CaGePt in P2_13, no. 198 by r²SCAN => enthalpy of formation -0.9 eV atom⁻¹
Cu3Al in Pmmn by LDA => N(E) within ~0.4 eV of E_F 0.300 states/eV per atom
Sn2PtS6 in R-3, sheet, 1 layer by sX-LDA => EA 4.8 eV
CdC4N2H4Cl2 in C2/m, (100) surface, 11.5 Å film by GGA-PBEsol => EA 4.1 eV
Br4CdNa2 in Cmmm, no. 65, Pb substituting for Na, 1 in 8 by GGA-PBEsol => calculated largest spacing between adjacent energy levels near the Fermi level 2.916 eV, calculated E_gap (HOMO-LUMO) 0.000 eV
Au2CuNi3Sn6 in P-3m1, no. 164 by GGA-PBEsol => N(E) within ~0.4 eV of E_F 0.428 states/eV per atom, VRH shear modulus G 40.90 GPa, Young's modulus (Voigt–Reuss–Hill average) 109.4 GPa, elastic constant C11 152.1 GPa, elastic constant C12 96.18 GPa, elastic constant C13 84.82 GPa
LaNa2SbTe4 in P2/m, no. 10, neutral La on the Na site (site 1 of 2), 32-atom cell by r²SCAN => avg. 1NN radial relaxation around the defect (+ outward, − inward) -0.109 Å, maximum host-atom displacement 0.192 Å
Hf3Se in Cmcm by GGA-PBEsol => V/N 19 Å³ per atom
CHfMgTi2 in P4/mmm, no. 123, neutral Hf-site vacancy, 30-atom cell by SCAN => N(E) within ~0.4 eV of E_F 0.683 states/eV per atom
Ag7Co9 in P3m1, no. 156, Ru substituting for Co (site 2 of 9), 3.7% Ru by r²SCAN => N(E) within ~0.4 eV of E_F 0.668 states/eV per atom, spin polarization P close to the Fermi level -58.53 %, total spin magnetic moment of the cell 49.73 Bohr magnetons, highest spin moment of any atom 2.036 Bohr magnetons
O6OsRuSr in P312, no. 149, (11-20) surface, 7.9 Å film by HSE (remark: doubtful) => ionization energy 5.8 eV
AuCu8 in I4/mmm, no. 139 by PET-OMAD-S (machine-learned potential) => V/N 12 Å³ per atom
Hg3SeTe5Zn3 in Pm, no. 6, neutral Hg-site vacancy (site 2 of 3), 24-atom cell, from the pure elements by vdW-DF2 => formation energy E_f 0.9 eV
ordered Hf0.2Ti0.8C in C2/m, no. 12, (110) surface, 8.8 Å film by HSE => workfunction 4.0 eV
O6Ra2SnZr in Fm-3m, no. 225, Rb substituting for Ra, 1 in 8 by SCAN => highest spin moment of any atom 0.041 Bohr magnetons
S2Sn in R-3m, no. 166, Si substituting for Sn (site 1 of 2), 1 in 12 by r2SCAN+rVV10 => a-axis lattice constant 3.633 Å, c-axis length 53.66 Å, mean dopant-site bond length (CN = 6) 2.383 Å, ΔV/V (per-atom volumes) -1.647 %